Within r²SCAN+rVV10, a neutral Sn vacancy (site 1 of 3) in Sn₃Pb₅SeTe₇ (Cm) (48-atom cell, chemical potentials of the pure elements) (remark: doubtful: it includes the strain energy of another functional's geometry) is found to have a formation energy of 1.25 eV. The (110) surface of Ba3Ag5 (Cmcm) (8.9 Å film) was studied in HSE06 hybrid DFT, where its calculated band gap equals 0.00 eV. Within r2SCAN meta-GGA, Al₂CuSc₃(101) (P4/mmm) (9.2 Å thin film) is found to have a mean distance to the nearest neighbour of 2.733 Å, a distance between the film's outermost nuclei of 8.200 Å and a shortest distance between two atoms of 2.605 Å. Within r2SCAN meta-GGA, N-site Ge in ZnBa₃N₂O (P4/mmm) (1/8 substitution) is found to have a net spin moment of the cell of 1 μB and a largest spin moment on one atom of 0.165 μB. The (10-10) surface of Ag2V3S6Se (P-62m) (14.1 Å film) was studied in HSE06 hybrid DFT (remark: doubtful: it includes the strain energy of another functional's geometry), where its surface energy equals 0.90 J/m². The (110) surface of CdGeN2 (I-42d) (6.9 Å film) was studied in PBEsol+D3(BJ), where its ionization potential equals 5.49 eV. A (11-20) film of Co2Ni7 (about 8 Å thick ({211} on the underlying cubic axes), with Cu for the outermost Ni) was studied in HSE06 hybrid DFT, where its net magnetic moment equals 0.91 μB per atom. RbGeVCl6 (P312) was studied in PBEsol+DMFT, where its largest lasting moment of a d shell in the paramagnet equals 2.013 μB and its largest instantaneous moment of a d shell equals 2.232 μB. Within HSE06 hybrid DFT, Au-site Ag in Cu₂Au (P6₃/mmc) (25% Ag-doped) is found to have a density of states within about 0.4 eV of the Fermi level of 0.237 states/eV per atom. Within r²SCAN+SOC, a neutral Ta vacancy in V₂TaSi₆ (C222) (36-atom cell, chemical potentials of the pure elements) (remark: doubtful: it includes the strain energy of another functional's geometry) is found to have a formation energy of 3.42 eV. Ru₆Nb₅Ta(001) (Immm) (12.6 Å thin film) was studied in r²SCAN+SOC (remark: doubtful: it includes the strain energy of another functional's geometry), where its surface energy equals 2.67 J/m². A neutral Al vacancy in Fe4AlSi3 (P4/mmm) (32-atom cell) was studied in r²SCAN+rVV10, where its density of states within about 0.4 eV of the Fermi level equals 0.663 states/eV per atom.